First-principles data

compound & symmetry & theory & result \\
\hline
tetragonal AlMgPd$_{4}$Sc$_{2}$ & P4/mmm & r2SCAN & resistivity–mean free path product along the worst axis 9.68 ×10⁻¹⁶ Ω m² \\
trigonal In$_{2}$Ni$_{2}$Sc & P$\bar{3}$m1 & r2SCAN & optical dielectric constant (real part, 633 nm) 5.0; imaginary permittivity ε″ at 633 nm 18 \\